First-principles data

PET-OMat-S (machine-learned potential) run on La₄SbSe₂S (No. 74), (110) face, 6.1 Å film finished: surface energy = 0.45 J/m²
r2SCAN run on ZrTi₃C₃N (No. 160), neutral C vacancy defect (site 1 of 3), 32-atom cell finished: mean outward shift of the defect site's first shell of neighbours = 0.090 Å, largest shift of a host atom = 0.106 Å
PET-OMat-S (machine-learned potential) run on Hf₆FeNi (No. 139), (100) face, 6.7 Å film finished: surface energy = 1.57 J/m²
BEEF-vdW run on Sc₃GaN (No. 221), neutral N vacancy defect, 35-atom cell, from the pure elements (remark: doubtful: it includes the strain energy of another functional's geometry) finished: defect formation energy = 4.72 eV
r2SCAN run on In2Ga2STe5 (Cm) finished: calculated widest gap near the Fermi level = 0.230 eV, calculated gap between filled and empty levels = 0.230 eV
mBEEF run on NbWMoSe₆ (No. 8), Bi on the Se site (site 3 of 6), 1 in 18 (remark: doubtful: it includes the strain energy of another functional's geometry) finished: substitution energy = 1.92 eV
r2SCAN run on CaMg₂Zn₉ (No. 12), Hg on the Zn site (site 2 of 3), 1 in 27 finished: substitution energy = 0.35 eV
r2SCAN run on MgScS₂ (No. 166) finished: lattice constant a = 3.639 Å, lattice constant c = 18.51 Å, density = 3.131 g/cm³, mean distance to the nearest neighbour = 2.594 Å, shortest distance between two atoms = 2.581 Å
HSE06 run on Mn₃WO₆ (No. 146), Au on the Mn site (site 2 of 3), 1 in 12 (remark: doubtful) finished: calculated widest gap near the Fermi level = 1.959 eV
WC run on Ga₂AlN₃ (No. 9), Cd on the Al site, 1 in 6 finished: net spin moment of the cell = 0.926 μB, largest spin moment on one atom = 0.181 μB
MS-B86bl run on In3Ga3N3PAs2 (P1) finished: density of states within about 0.4 eV of the Fermi level = 0.153 states/eV per atom
HSE03 run on rutile VO₂ (No. 136) finished: largest spin moment on one atom = 1.030 μB
r2SCAN run on Nb₂IrCo₃ (No. 194), (101̄0) face, 8.2 Å film finished: surface energy = 2.68 J/m²
BEEF-vdW run on Ti₂Pt₃Pd₃ (No. 194), neutral Pd antisite on the Ti site (site 1 of 2), 48-atom cell, from the pure elements (remark: doubtful: it includes the strain energy of another functional's geometry) finished: defect formation energy = 2.95 eV
MS1 run on Ag₂TaNbO₆ (No. 123) finished: calculated band gap = 1.93 eV
PBEsol run on Sc₂GeO₅ (No. 15) finished: bulk modulus = 149 GPa